r2SCAN+rVV10 predicts that the band of the antisymmetric C-H stretch of CH3 bonded to N (the lower in wavenumber of 2 such; 5 modes per cell) at the reacting site after the step O-H* + Hf(NMe2)4 → O-Hf(NMe2)3* + HNMe2 on (10-10) face of AlN whose topmost Al atoms each carry one OH and whose topmost N atoms each carry one H (cell area 0.9 nm²) (remark: noisy force constants; the product may have lower forms) has a longitudinal interatomic force constant (Cartesian IFC) of the bond of 26.7 eV/Å².